First-principles data

According to r2SCAN meta-GGA, Ba2ScPaO6 (Fm-3m) has a D$_{calc}$ of 6.85 g/cm3, an energy above the convex hull of competing phases of 5 meV atom⁻¹ and a cohesive energy of the solid of 6.78 eV atom⁻¹.

According to r2SCAN+rVV10, rhombohedral Na$_2$Sc$_5$S$_6$ (R$\bar{3}$m) has a D$_{calc}$ of 2.99 g/cm3, an energy above the convex hull of competing phases of 24 meV atom⁻¹, a cohesive energy of the solid of 5.15 eV atom⁻¹ and a total DOS at the Fermi energy of 0.39 per eV per atom.

At the r2SCAN meta-GGA level, trigonal Li$_4$BiCu$_3$Sb$_6$S$_{14}$ (P3) shows a D$_{calc}$ of 4.34 g/cm3 and a cohesive energy of the solid of 3.26 eV atom⁻¹.

At the r2SCAN meta-GGA level, orthorhombic BaHfSeS$_2$ (Pnma) shows a D$_{calc}$ of 6.03 g/cm3, an energy above the convex hull of competing phases of 23 meV atom⁻¹ and a cohesive energy of the solid of 5.44 eV atom⁻¹.

At the r2SCAN+rVV10 level, tetragonal PtVO$_4$ (I4$_1$md) shows a D$_{calc}$ of 8.35 g/cm3, an energy above the convex hull of competing phases of 7 meV atom⁻¹ and a cohesive energy of the solid of 5.42 eV atom⁻¹.

According to r2SCAN+U, Hg2Ti3Ta2O13 (C2/c) has a D$_{calc}$ of 7.40 g/cm3 and an energy above the convex hull of competing phases of 48 meV atom⁻¹.

At the r2SCAN meta-GGA level, HfGe (Pnma) shows a D$_{calc}$ of 11.49 g/cm3, an energy above the convex hull of competing phases of 14 meV atom⁻¹, a cohesive energy of the solid of 5.80 eV atom⁻¹ and a total DOS at the Fermi energy of 0.22 per eV per atom.

According to r2SCAN meta-GGA, triclinic Na$_{14}$LiCuSi$_{16}$O$_{16}$N$_{16}$ (P1) (no spin) has a D$_{calc}$ of 2.98 g/cm3 and a cohesive energy of the solid of 5.26 eV atom⁻¹.

According to rev-vdW-DF2, hexagonal GeAs$_2$Te$_4$ (P6$_3$mc) has a D$_{calc}$ of 6.15 g/cm3, an energy above the convex hull of competing phases of 4 meV atom⁻¹ and a total DOS at the Fermi energy of 0.02 per eV per atom. Experimentally, GeAs2Te4 (trigonal, R-3m) has a density of 6.26 g/cm³ (X-ray density).

At the r2SCAN meta-GGA level, tetragonal La$_2$RuPdGe$_2$ (P$\bar{4}$m2) shows a D$_{calc}$ of 7.89 g/cm3, a cohesive energy of the solid of 5.11 eV atom⁻¹ and a total DOS at the Fermi energy of 0.468 per eV per atom.

At the r2SCAN+rVV10 level, ZnAlSiN3 (I-42d) shows a D$_{calc}$ of 4.40 g/cm3, an energy above the convex hull of competing phases of 25 meV atom⁻¹ and a cohesive energy of the solid of 5.32 eV atom⁻¹.

At the r2SCAN meta-GGA level, K2Nb5O8 (P4mm) shows a D$_{calc}$ of 5.41 g/cm3, an energy above the convex hull of competing phases of 65 meV atom⁻¹, a cohesive energy of the solid of 6.16 eV atom⁻¹ and a total DOS at the Fermi energy of 0.21 per eV per atom.

At the r2SCAN+rVV10 level, monoclinic BiCo$_2$SbS$_2$ (P2$_1$) shows a D$_{calc}$ of 8.39 g/cm3, an energy above the convex hull of competing phases of 72 meV atom⁻¹ and a cohesive energy of the solid of 3.85 eV atom⁻¹.

According to DFT (PBEsol), BaRu2SiC (Cmcm) has a D$_{calc}$ of 7.57 g/cm3, an energy above the convex hull of competing phases of 243 meV atom⁻¹ and a total DOS at the Fermi energy of 0.79 per eV per atom.

According to r2SCAN meta-GGA, triclinic KCa$_2$Ta$_3$O$_{10}$ (P$\bar{1}$) has a D$_{calc}$ of 6.16 g/cm3, an energy above the convex hull of competing phases of 17 meV atom⁻¹ and a cohesive energy of the solid of 6.77 eV atom⁻¹.

According to r2SCAN meta-GGA, tetragonal BaMg$_3$GeN$_4$ (I4/m) has a D$_{calc}$ of 4.60 g/cm3, an energy above the convex hull of competing phases of 9 meV atom⁻¹ and a cohesive energy of the solid of 4.22 eV atom⁻¹.